Computed values

PET-OMat-S (machine-learned potential) predicts that Zr3RhGa5 [P-62m, no. 189] (remark: without LO-TO splitting) has a highest zone-center phonon of 231 cm-1.

PET-OMAD-S+D3(BJ) (machine-learned potential) gives CaZnAsCl [R-3m] (remark: without LO-TO splitting) a highest zone-center phonon of 281 cm-1.

DFT-PBEsol gives TiV6Mn2 [C2/m] (remark: without LO-TO splitting) a highest zone-center phonon of 328 cm-1.

MACE-MPA-0 (machine-learned potential) predicts that Y6CoCu5 [Immm, no. 71] (remark: without LO-TO splitting) has a highest zone-center phonon of 143 cm-1.

MACE-MPA-0 (machine-learned potential) gives Sr2RhZn [R3m, no. 160] (remark: without LO-TO splitting) a highest zone-center phonon of 200 cm-1.

MACE-MPA-0 (machine-learned potential) gives Zr4CuC2N [R-3m] (remark: without LO-TO splitting) a highest zone-center phonon of 539 cm-1.

PET-OMat-S (machine-learned potential) predicts that Hf2Ni2Zn3 [C2/m, no. 12] (remark: without LO-TO splitting) has a highest zone-center phonon of 258 cm-1.

DFT-PBEsol predicts that ScZr4N5 [I4/m, no. 87] (remark: without LO-TO splitting) has a highest zone-center phonon of 514 cm-1.

DFT-PBEsol predicts that Ba2Sr3Pd [Immm, no. 71] (remark: without LO-TO splitting) has a highest zone-center phonon of 141 cm-1.

rVV10 gives PdZrWSe6 [Cm, no. 8] (remark: without LO-TO splitting) a highest zone-center phonon of 248 cm-1.

MACE-MPA-0 (machine-learned potential) gives Mg5Pd4Ni [P4/mmm, no. 123] (remark: doubtful: it relaxed to a cell whose proportions differ from the given one's by over 8%; without LO-TO splitting) a highest zone-center phonon of 289 cm-1.

DFT (LDA) gives CuSn4 [P4/nbm, no. 125] (remark: without LO-TO splitting) a highest zone-center phonon of 145 cm-1.

DFT-r2SCAN predicts that ordered Sr0.5Ca0.5ZnSn [P3m1, no. 156] (remark: doubtful: it relaxed to a cell whose proportions differ from the given one's by over 8%; without LO-TO splitting) has a highest zone-center phonon of 199 cm-1.

DFT-PBEsol predicts that MnGaGe [I4/mmm] (remark: without LO-TO splitting) has a highest zone-center phonon of 278 cm-1.

SevenNet-l3i5 (machine-learned potential) predicts that V4Cr3 [Cm, no. 8] (remark: without LO-TO splitting) has a highest zone-center phonon of 277 cm-1.

DFT-PBEsol gives YSc4Hf [Amm2, no. 38] (remark: without LO-TO splitting) a highest zone-center phonon of 216 cm-1.

MACE-MPA-0 (machine-learned potential) predicts that ordered Rb0.5Na0.5PbAs [P3m1, no. 156] (remark: without LO-TO splitting) has a highest zone-center phonon of 150 cm-1.

PET-MAD-S 1.6 (machine-learned potential) gives Ta4SiSe8 [F-43m, no. 216] (remark: without LO-TO splitting) a highest zone-center phonon of 335 cm-1.

DFT-PBEsol gives FeIr3Ga2 [P4/mmm, no. 123] (remark: without LO-TO splitting) a highest zone-center phonon of 264 cm-1.

PET-OMat-S+D3(BJ) (machine-learned potential) predicts that AuAlS2 [R-3m] (remark: without LO-TO splitting) has a highest zone-center phonon of 473 cm-1.

MEAM (force field) predicts that TiNiAl2 [Cmcm, no. 63] (remark: doubtful: it relaxed to a cell whose proportions differ from the given one's by over 8%; without LO-TO splitting) has a highest zone-center phonon of 438 cm-1.

rVV10 gives CuAsF5 [C2/c] (remark: not the ground state; without LO-TO splitting) a highest zone-center phonon of 605 cm-1.

PET-OMat-S (machine-learned potential) gives La2CrGa6 [Fm-3m] (remark: not the ground state; without LO-TO splitting) a highest zone-center phonon of 223 cm-1.

MACE-MPA-0 (machine-learned potential) predicts that CaIrSn [P4/nmm] (remark: without LO-TO splitting) has a highest zone-center phonon of 164 cm-1.